Computed values

[HSE06] Cs₂GeSe₄ (C2/m), barium on the cesium site (site 2 of 2), 1 in 12: theoretical max. energy gap near EF = 1.994 eV, theoretical highest occupied to lowest unoccupied eigenvalue gap = 0.000 eV
[HSE06] K₂MgC₂O₆ (R-3m), neutral carbon vacancy, 44-atom cell: theoretical max. energy gap near EF = 2.238 eV, theoretical highest occupied to lowest unoccupied eigenvalue gap = 0.739 eV, net spin magnetic moment per cell = 4 μB, maximum local spin moment = 1.114 μB
[DD-r2SCANH] orthorhombic SiS2 (Ibam), C substituting for S, 1 in 24: theoretical max. energy gap near EF = 3.733 eV, theoretical highest occupied to lowest unoccupied eigenvalue gap = 3.733 eV, net spin magnetic moment per cell = 2 μB, maximum local spin moment = 0.847 μB
[SOGGA11-X] Mg₃Se₂Te (Cc): theoretical max. energy gap near EF = 5.081 eV, theoretical highest occupied to lowest unoccupied eigenvalue gap = 5.081 eV